DFT results

| Compound | Case | Functional | Remark | ¹⁷O quadrupole coupling constant (C_Q) [MHz] | Asymmetry ηQ of the quadrupole coupling tensor |
|---|---|---|---|---|---|
| amorphous InGaZnO4 (a-InGaZnO4) | O atom (neighbours Ga at 1.90 Å (which has 5 O), Zn at 2.03 Å (5 O), In at 2.08 Å (4 O); 2.6 Å from the defect) at an O vacancy holding one H (charge +1; as H on metal; the missing O was bonded to 2 In, 1 Ga and 1 Zn; nearest metals In at 2.0 Å, Zn at 2.1 Å, Ga at 2.2 Å, In at 2.8 Å and Zn at 3.2 Å) | r2SCAN | such values missed their lab check; a learned potential made the glass | 4.61 | 0.61 |